## BaAu2 (Cmmm)
GGA-PBEsol results
Debye temperature from elastic constants: 146.4 K

## NiCuAl2 (Cmme)
PET-OMat-S (machine-learned potential) results
minimum optical phonon frequency ω_min at the Γ point (imaginary modes negative): 99.35 cm-1

## CaAl2ZrO6 (R3)
GAM results
harmonic mean of the directional hole effective masses: 1.994 m₀

## CrIr2Te4 (C2/m)
PBEsol+SOC results
N(E) within ~0.2 eV of EF: 0.497 states/eV per atom
maximum local spin moment: 3.211 Bohr magnetons
magnitude of the largest atomic orbital magnetic moment: 0.059 Bohr magnetons